quadruple perovskite LaCu3Ru4O12 by HSE06 → calculated band gap 0.00 eV